Simulation summary

Within r²SCAN, orthorhombic Ta2 Ti1 W2 Zr1 in Pmna, orthorhombic (2:2 superlattice) is found to have an E_f of 0.16 eV atom⁻¹.
trigonal Al2 Mo1 N4 W1 in P3m1, trigonal (1:1 superlattice) was studied in LDA, where its calculated E_g equals 0.00 eV.
Within PBEsol, trigonal Cd1 Hg1 S4 Zn2 in P3m1, trigonal (1:1 superlattice) is found to have a calculated E_g of 0.74 eV.
Within PBEsol, orthorhombic La6 Lu1 Sc1 in Pmm2, orthorhombic (3:3 superlattice) is found to have a calculated E_g of 0.00 eV.
Within rSCAN, Mg2Co2N in P4/mmm (remark: not the ground state) is found to have a calculated E_g of 0.00 eV.
monoclinic Al1 Ga1 N1 P1 in Pm, monoclinic (1:1 superlattice) was studied in PET-MAD-S 1.6 (machine-learned potential), where its volume equals 15.2 Å^3/atom.
hexagonal Mo1 S2 Se2 W1 in P-6m2, hexagonal (2:2 superlattice) was studied in GFN1-xTB (tight binding) (remark: doubtful: it relaxed to a cell whose proportions differ from the given one's by over 8%), where its average electron effective mass equals 0.83 m_0.
Within r2SCAN+rVV10, a 2D sheet of indium monoselenide (InSe) (bilayer, 180° twist, Se on top of In) is found to have an electron affinity χ of 4.42 eV.
Within PET-OMat-S+D3(BJ) (machine-learned potential), a sheet of WSSe is found to have an E_f of -0.65 eV atom⁻¹.
GaInO3 II was studied in SevenNet-l3i5+D3(BJ) (machine-learned potential), where its E_f equals -1.80 eV atom⁻¹.
Within LDA, monoclinic Ge2 S1 Se2 Sn2 Te1 in Pm, monoclinic (1:1 superlattice) is found to have an average electron effective mass of 0.22 m_0.
Within PBE+D3(BJ), a 2D sheet of molybdenum diselenide (MoSe2) is found to have an E_f of -0.57 eV atom⁻¹.
Within PBE+D3(BJ), monoclinic Al1 S4 V1 in P2/m, monoclinic is found to have a density ρ of 3.316 g/cm3, a mean distance to the closest neighbouring atom of 2.342 Å, a lattice parameter a of 5.436 Å, a lattice constant b of 3.242 Å, a cell parameter along the c axis of 5.859 Å and a β (conventional cell) of 90.27 degrees.
Within PBEsol, trigonal Ag2 Ga2 S1 Se1 Te2 in P3m1, trigonal (2:2 superlattice) is found to have an E_f of -0.16 eV atom⁻¹.
Hf3Ta3Ti2 in Pmmm (1 + 1 superlattice) was studied in LDA, where its calculated E_g equals 0.00 eV.
Within SevenNet-l3i5 (machine-learned potential), rhombohedral Ca1 Cl4 Pb1 in R-3m, rhombohedral (1:1 superlattice) is found to have a volume of 27.6 Å^3/atom.